HSE06 hybrid DFT run on rhombohedral ZnAlAsTe [No. 160] finished: computed band gap = 1.86 eV
HISS run on monoclinic GaAl3N3P [No. 8], +3% biaxial strain parallel to (010) (remark: doubtful) finished: computed band gap = 0.41 eV
GGA-PBEsol run on orthorhombic HfNbN2 [No. 51] finished: computed band gap = 0.00 eV
AM05 run on GaAlPAs [R3m] finished: computed band gap = 1.21 eV